[r2SCAN meta-GGA] Cs2SiF6 (Fm-3m), on the lattice of Tl2SiF6: CBM effective mass = 0.50 m_e